First-principles data

| Crystal | Symmetry | Case | Method | Remark | Result |
|---|---|---|---|---|---|
| SiO2 layer on the 4H-SiC(1-100) surface | - | Si atom (bonded to 1 O at 1.76 Å and 3 C at 1.81 Å; 0.0 Å from the defect's centre; 0.6 Å into the 4H-SiC from the interface) at a Si dangling bond (backed by three C) (charge +1; 0.6 Å into the 4H-SiC from the interface) in a stack | r²SCAN ΔSCF on HSE06 geometries | atoms' shifts narrowly missed their lab check; one small model of the interface; the frozen core made Si's shifts 12% too large in test molecules | Si 2p core-level shift relative to the mean binding energy inside defect-free 4H-SiC 1.65 eV |
| m-HfO2(001) on a-SiO2 | - | Si atom (bonded to 4 O at 1.59 to 1.74 Å; 0.0 Å from the defect's centre; 0.6 Å into the amorphous SiO2 from the interface) at a regular Si atom (as a self-trapping site) (charge +2; 0.6 Å into the amorphous SiO2 from the interface) in a stack | r²SCAN ΔSCF on HSE06 geometries | atoms' shifts narrowly missed their lab check; one small model of the interface; the frozen core made Si's shifts 12% too large in test molecules | Si 2p BE shift vs. the same atom without the defect 1.38 eV |
| SiO2 film on the Si(110) substrate | - | Si atom (bonded to 2 H at 1.48 to 1.50 Å and 2 Si at 2.33 to 2.34 Å; bonded to the added H; 0.1 Å into the Si from the interface) at interstitial H (charge -1; 1.3 Å into the amorphous SiO2 from the interface) in a stack | HSE06 ΔSCF | atoms' shifts narrowly missed their lab check; one small model of the interface; the frozen core made Si's shifts 12% too large in test molecules | Si 2p XPS chemical shift from the mean binding energy inside the defect-free silicon -0.47 eV |
| wurtzite GaN | P63mc | In on Ga's site next to Si on Ga's site, charge +1, atom: Si with 4 N at 1.76 to 1.79 Å, part of the defect | PBEsol ΔSCF on r²SCAN geometries | such values missed their lab check; the frozen core may make Si's shifts 10 to 20% too large | Si 2p binding energy minus that of silicon substituting for gallium in charge state +1 -0.06 eV |